- monoclinic ordered GeSe₀.₅Te₀.₅(010) slab [Cm, #8], 10.1 Å thick layer: HSE06@PBE valence band maximum below the vacuum level 5.13 eV
- AlGa₂As₃, (112̄0)-oriented film, t_film ≈ 8 Å, surface ∥ parent {110}_cubic, outermost As → Sb: r2SCAN computed smallest valence-to-conduction band gap at the same k-point 1.240 eV
- TiSeTe [P3m1], sheet, 5 layers: PBE+D3(BJ) electronic density of states near the Fermi level (within about 0.2 eV) 0.422 states/eV per atom
- hexagonal Rh₂Ni₃Y [P6/mmm, #191]: SevenNet-l3i5 (machine-learned potential) bulk modulus B0 158 GPa
- PtSnNbSe₅S, freestanding sheet: optB88-vdW mixing energy relative to isostructural NbSnPtS₆ and NbSnPtSe₆ sheets -8.509 meV/atom
- monoclinic ordered Pt₂Ge₀.₂₅Si₀.₇₅ [P2/m, #10]: PBEsol electronic density of states near the Fermi level (within about 0.4 eV) 0.270 states/eV per atom
- anatase-type zirconium(IV) oxide(001) slab, 16.2 Å thick layer: HSE06@PBE CBM depth below vacuum 2.11 eV [observed: ZrO2 (phase not stated): electron affinity 2.4 eV]
- cubic Laves phase Co₂Zr, niobium substitutional on zirconium, with 25% niobium: LDA (VWN) electronic density of states near the Fermi level (within about 0.4 eV) 1.322 states/eV per atom
- Cu2MnSn [Ama2], (100) surface, 6.4 Å film: PBE (remark: not the ground state) net magnetic moment μ 0.93 Bohr magnetons per atom
- orthorhombic In₄Au [Ccce, #68]: PBEsol electronic density of states near the Fermi level (within about 0.4 eV) 0.417 states/eV per atom
- Sr2MoRuO6 [I4/m], (100) surface, 11.2 Å film: PBE mean NN distance 2.036 Å, film thickness measured between the outermost atomic centers 10.81 Å, closest atom–atom distance 1.798 Å
- MgO (magnesium monoxide), fluorine substitutional on oxygen, substituted fraction x = 1/16: PBEsol+D3(BJ) (remark: doubtful: it includes the strain energy of another functional's geometry) substitution energy E_sub 2.81 eV